At the MS-PBEl level, NiPtLi12 [P2/m] (remark: doubtful: it includes the strain energy of another functional's geometry) shows a mixing energy relative to NiLi6 and PtLi6 in the R-3m structure of 0.125 meV atom⁻¹.